{"formula": "otherwise H-covered Al0.5Ga0.5N(0001)", "case": "reaction CH3* + H* → CH4(g) (recombinative desorption) at two neighbouring top atoms (Ga-CH3 and Ga-H), H on three top atoms in four, 1.02 nm² cell", "xc": "transition-state theory on RPBE//r²SCAN+rVV10", "remark": "r2SCAN+rVV10 missed its lab check on barriers; one random arrangement of the alloy", "base-10 logarithm of the rate constant in s⁻¹ for crossing the activation barrier at 700 °C": 1.7, "base-10 logarithm of the rate constant in s⁻¹ for crossing the activation barrier at 900 °C": 3.7, "base-10 logarithm of the rate constant in s⁻¹ for crossing the activation barrier at 1100 °C": 5.1}
{"formula": "surface reaction cyclo[CH(SiCl2)CHCHCHCH]* -> cyclo[CH(SiCl)CHCHCHCH]* + Cl* on the (131) face of C54 TiSi2, Si/Ti-terminated, in the a < b < c setting", "xc": "harmonic transition-state theory on optB88-vdW//rev-vdW-DF2", "remark": "the same calculation in rev-vdW-DF2 missed its lab check on barriers; the saddle has no imaginary mode on a rigid slab; the barrier may be too low, as DFT didn't follow the whole path", "log10(k1/s⁻¹), forward step, T = 200 °C": 11.7, "log10(k1/s⁻¹), forward step, T = 300 °C": 11.9, "log10(k1/s⁻¹), forward step, T = 400 °C": 12.1, "300 °C reverse rate constant per site at unit coverages, log10(k/s⁻¹)": 7.0}
{"formula": "vacuum-separated Hf0.5Zr0.5O2 (001) slab containing 4 cation planes and constructed from the tetragonal structure (space group P42/nmc)", "case": "indexed on a 3.6 × 3.6 × 5.2 Å cell, Hf and Zr in alternate planes, with 2 × (O replaced by 2 F) on each face per 26 Å² cell", "xc": "r²SCAN+rVV10", "remark": "not checked against measurements; the film left that phase as it relaxed, and what it became depends on the search", "deviation of the cation interplanar spacing d_1,2 from its bulk value (planes indexed from the surface, averaged over the two film surfaces) [%]": 4.9, "deviation of the cation interplanar spacing d_2,3 from its bulk value (planes indexed from the surface, averaged over the two film surfaces) [%]": -6.8}
{"formula": "O vacancy in amorphous In–Ga–Zn–O with a cation ratio In:Ga:Zn of 10:1:1", "case": "177-atom sample no. 1", "xc": "r²SCAN", "remark": "a learned potential made the glass; not checked against measurements; the RPA puts such levels lower in energy; the neutral vacancy may ionise in a larger cell", "+2/0 transition level depth below the conduction band edge, from the global-minimum site of each charge state [eV]": -0.84}